Simulation summary

GeSe2 (amorphous), one H2O molecule, transition-state structure in one cell's limiting constriction, whose centre lies 1.84 Å from the nearest atom of the undistorted network, shortest contact 2.30 Å from guest H to host Se by r2SCAN+rVV10 (remark: a learned potential made the glass; a lower path may be missing) -> Bader charge of the molecule -0.08 e, longest bond length in the molecule 0.974 Å, largest displacement of an atom of the glass 1.39 Å, strain energy of the glass 0.39 eV
CaMgSi2O6 (amorphous), one N2 molecule, static, min.-energy site, 1 cell, d(center–nearest atom) = 2.71 Å in pristine glass, min. contact d(N···Mg) = 2.64 Å by r2SCAN+rVV10 (remark: a learned potential made the glass) -> Bader charge of the molecule -0.03 e, bond length in the molecule 1.110 Å, largest displacement of an atom of the glass 0.14 Å, strain energy of the glass 0.04 eV
amorphous Nb2O5, one N2 molecule, at one cell's bottleneck, in a ring of 7 Nb and 7 O atoms, centred 2 Å from the nearest atom of the undisturbed glass, closest contact N to O 2.38 Å, at the transition state by r2SCAN+rVV10 (remark: a learned potential made the glass; bonds of the glass change; a lower path may be missing) -> Bader charge of the molecule -0.07 e, bond length in the molecule 1.114 Å, largest displacement of an atom of the glass 1.25 Å, strain energy of the glass 1.54 eV, strain energy that stays once the gas is removed 0.12 eV
GeO2 (amorphous), one NH3 molecule, at one cell's bottleneck, in a ring of 7 Ge and 7 O atoms, centred 1.79 Å from the nearest atom of the undisturbed glass, closest contact H to O 1.69 Å, at the transition state by r2SCAN+rVV10 (remark: a learned potential made the glass; a lower path may be missing) -> Bader charge of the molecule 0.18 e, longest bond length in the molecule 1.026 Å, largest displacement of an atom of the glass 0.84 Å, strain energy of the glass 1.81 eV